DFT results

Calculations on the neutral O self-interstitial in rutile ruthenium dioxide (supercell size: 24 atoms, chemical potential limit: Ru-rich) with DFT-PBEsol yield a formation enthalpy of 4.59 eV. Calculations on Ba2ZrHfO6 (Fm-3m) with DFT-PBE yield a direction-averaged optical dielectric constant of 4.729, an orientationally averaged refractive index in the long-wavelength limit of 2.175 and a Δn (n_e − n_o) of 0.000.